Simulation summary

At the HSE06 (relaxed in HSE06) level, an O vacancy in amorphous InGaZnO4 of low density (5.53 g/cm³) (168-atom sample no. 5, Fermi level at the conduction band minimum, against ½O2) (remark: a learned potential made the glass; not checked against measurements; corrected for the glass's own relaxation) shows an E_f + Em (lowest formation energy, long-range migration barrier), q = +2 of 4.02 eV.